DFT results

Ca1 Ga1 Ir1 Si1 (space group No. 160); r2SCAN; ρλ figure of merit for basal-plane transport 10.64 10⁻¹⁶ Ω m²; ρ_0λ along c 16.10 10⁻¹⁶ Ω m²
As2 Cu1 Ge1 (space group No. 122); PBEsol; compression modulus 77 GPa
L-Mg2NF, +2% isotropic strain within the (110) plane; HSE06@PBE; theoretical band gap E_g 3.33 eV
Hg2 Mg4 S3 Se3 (space group No. 156); PBEsol (remark: without LO-TO splitting); highest phonon wavenumber at q = 0 (without LO–TO splitting) 375 cm-1